compound, space group, system, functional, bulk modulus [GPa]
InGa₂TiP₄, P4̄2m, -, PET-OMat-S (machine-learned potential), 66
Fe₃Co₂Ni₅, P3m1, -, MACE-MPA-0 (machine-learned potential), 173
UMo₄Al₈, I4/mmm, -, MACE-MPA-0 (machine-learned potential), 120
Mg₃Al₂S₆, R3, constrained to the Mg₃Al₂Se₆ lattice, hybrid DFT (HSE06), 28
C4H15B11Br6Pb, P-1, -, PET-MAD-S 1.6+D3(BJ) (machine-learned potential), 11
CoNi₅Si₃, I4̄m2, constrained to the CoPt₅Si₃ lattice, DFT (PBEsol), 66
SnTe₃, P4/nmm, P4/nmm starting geometry, r²SCAN+rVV10, 49
K6O2ClBr, Cmmm, -, MACE-MPA-0 (machine-learned potential), 21